Simulation summary

| Compound | Space group | System | Functional | Result |
|---|---|---|---|---|
| CdRb2GeSe4 | I-4 | ordered, space group I-4, 100% unlike pairs | HSE06 hybrid DFT | lattice constant a 7.707 Å; lattice constant c 8.893 Å; density 4.224 g/cm³; mean distance to the nearest neighbour 2.688 Å |
| CdCu2O4 | I41/a | +3% biaxial strain parallel to (001) | HSE06 hybrid DFT | lattice constant a 5.869 Å; lattice constant c 9.073 Å; density 6.451 g/cm³; mean distance to the nearest neighbour 1.899 Å; shortest distance from Cu to its first shell of neighbours 1.825 Å; longest distance from Cu to its first shell of neighbours 1.831 Å |
| Zr2S | P63/mmc | pressure: 5 GPa | r2SCAN meta-GGA | lattice constant a 3.397 Å; lattice constant c 11.82 Å; density 6.032 g/cm³; mean distance to the nearest neighbour 2.624 Å; shortest distance from S to its first shell of neighbours 2.624 Å; longest distance from S to its first shell of neighbours 2.624 Å |
| Cu3Ni2Ru | Pm | +1% biaxial strain parallel to (010) | r2SCAN meta-GGA | lattice constant a 4.438 Å; lattice constant b 2.508 Å; lattice constant c 6.288 Å; density 9.705 g/cm³; mean distance to the nearest neighbour 2.499 Å; shortest distance from Ni to its first shell of neighbours 2.484 Å |
| Ni2LaMgSb2 | P-3m1 | - | GGA-PBEsol | lattice constant a 4.349 Å; lattice constant c 7.207 Å; density 7.374 g/cm³; mean distance to the nearest neighbour 2.697 Å |
| Al3RhCd2 | R-3m | pressure: 10 GPa | r2SCAN meta-GGA | lattice constant a 5.214 Å; lattice constant c 11.97 Å; density 7.223 g/cm³; mean distance to the nearest neighbour 2.634 Å; mean distance from the Cd site to its 16 nearest neighbours 3.027 Å |
| KInCl3 | R-3 | - | r2SCAN meta-GGA | lattice constant a 7.799 Å; lattice constant c 17.77 Å; density 2.771 g/cm³; mean distance to the nearest neighbour 2.717 Å |
| HfBi2Cu2O4SeS | Cmcm | - | r2SCAN meta-GGA | lattice constant a 5.291 Å; lattice constant b 23.41 Å; lattice constant c 5.284 Å; density 9.119 g/cm³; mean distance to the nearest neighbour 2.309 Å |